Simulation summary

Li2O6WZr [R3] / DFT (PBE) / volume 11 Å³/atom
B2NP [P-4m2] / DFT (PBEsol) / mean electron effective mass 0.26 m_e